Simulation summary

formula  space group  case  theory  remark  result
La3Zn2Sn2  Immm  neutral O interstitial defect, 35-site supercell  AM05  -  DOS within ~0.4 eV of EF 0.808 states/eV per atom
Ca2CoC2N2  Ibam  -  r2SCAN+rVV10  -  DOS within ~0.4 eV of EF 0.278 states/eV per atom
GaAlS3  Cmc2_1  2D sheet, number of layers: 2  r2SCAN+D3(BJ)  -  computed band gap 3.13 eV
MoSi2-type Au2Al(100) slab  -  8.3-Å-thick slab  r2SCAN  -  nearest-neighbor distance averaged over all atoms 2.646 Å; geometric slab thickness excluding atomic radii 6.550 Å; closest atom–atom distance 2.623 Å
Sc5ZrRu6(001) slab  Immm  13.5-Å-thick slab  PBEsol  -  work function 4.13 eV
ZrTi6N7  I4/mmm  substitutional C on the N site (site 1 of 4), with 14.3% carbon  LDA  -  DOS within ~0.4 eV of EF 0.387 states/eV per atom
ScSn2Ge  Cmcm  -  PET-MAD-S 1.6 (machine-learned potential)  -  formation enthalpy -0.28 eV/atom
Li2AlBS4  I-4  substitutional Be on the B site, substitution level 1/8  r2SCAN  -  lattice parameter a 5.490 Å; lattice constant c 9.281 Å; doped-site bond distance d_avg, averaged over the 4 nearest neighbours 2.101 Å; relative change in volume per atom 0.694 %
Pb4SnSTe4(010) slab  Cm  4.6-Å-thick slab  r2SCAN  -  valence band maximum below the vacuum level 4.85 eV
L12 MnPt3(311) slab  -  7.0-Å-thick slab  LDA  doubtful: it includes the strain energy of another functional's geometry  γ_surf 2.85 J/m²
Sr2RhGa6  P-3m1  (10-10) surface, 20.8 Å film  PBEsol  -  DOS within ~0.2 eV of EF 0.421 states/eV per atom
YAg2Al  Fm-3m  (110) surface, 11.9 Å film  SevenNet-l3i5 (machine-learned potential)  -  γ_surf 0.95 J/m²
Ti4SiC2As  P-6m2  neutral vacancy on the Si sublattice, 32-site supercell  r2SCAN  -  average displacement of first-nearest-neighbor atoms away from the defect site 0.014 Å; max. displacement of host atoms 0.180 Å
Sc6IrCo5(010) slab  Cmmm  19.7-Å-thick slab  HSE06  -  DOS within ~0.2 eV of EF 0.324 states/eV per atom; maximum spin magnetic moment on a single atom 1.746 μ_B
LaCrF6  Fm-3m  -  optB86b-vdW+U+SOC  -  net magnetic moment μ 0.37 μB per atom
LaRhSi  P2_13  substitutional Ge on the Si site, substitution level 1/8  r2SCAN  -  lattice parameter a 6.404 Å; doped-site bond distance d_avg, averaged over the 3 nearest neighbours 2.406 Å; relative change in volume per atom 0.525 %
Mg2Sc2Ag3(10-11) slab  R-3m  8.1-Å-thick slab  BLYP  -  computed band gap 0.00 eV
Nb4Rh5As5  C2  -  HSE06  -  computed max. energy gap near EF 1.474 eV; computed highest occupied to lowest unoccupied eigenvalue gap 1.474 eV
MgSnFeF6  C2  neutral O interstitial defect, 27-site supercell  HSE06  doubtful  computed max. energy gap near EF 1.531 eV
Ca4ZnO5(100) slab  I4  11.0-Å-thick slab  LDA  -  valence band maximum below the vacuum level 4.40 eV
InGa2P2Sb(010) slab  Cm  4.1-Å-thick slab  HSE06  -  EA 3.38 eV
MnPd9Ag2  P4/mmm  substitutional Cu on the Pd site (site 1 of 4), substitution level 1/18  r2SCAN  -  energy of substitution 0.04 eV
ZrPtAl  P-62c  neutral Zr antisite on the Pt site (next to 6 Al and 3 Zr), 36 atoms per supercell, pure elements as reference  TM  doubtful: it includes the strain energy of another functional's geometry  E_f 3.60 eV
YCu2As2(11-20) slab  P-3m1  8.1-Å-thick slab  r2SCAN+SOC  doubtful: it includes the strain energy of another functional's geometry  γ_surf 0.96 J/m²
LaNiGe  P6_3/mmc  neutral vacancy on the La sublattice, 24 atoms per supercell, pure elements as reference  OFR2  doubtful: it includes the strain energy of another functional's geometry  E_f 4.69 eV
VRh6Ga  P4/mmm  -  BEEF-vdW  -  DOS within ~0.4 eV of EF 0.910 states/eV per atom
Sr2Cu(100) slab  I4/mcm  11.4-Å-thick slab  r2SCAN  -  nearest-neighbor distance averaged over all atoms 3.064 Å; geometric slab thickness excluding atomic radii 10.22 Å; closest atom–atom distance 3.035 Å
SrPt3Si2  P6/mmm  Sb substituting for Si, 16.7% Sb  AM05  -  DOS within ~0.4 eV of EF 0.490 states/eV per atom
In2S3  R-3c  Pt substituting for In, 1 in 12  vdW-DF-C09  doubtful: it includes the strain energy of another functional's geometry  energy of substitution 1.42 eV
Ti3Au4  I4/mmm  -  r2SCAN  -  mean atomic volume 16.9 Å^3/atom
ordered InAs0.4Sb0.6  R-3m  -  PBEsol  -  min. optical phonon freq. at Γ (imag. as negative) 39.97 cm^-1
MoCoGa(100) slab  I4mm  11.0-Å-thick slab  PBEsol  -  net magnetic moment μ 0.14 μB per atom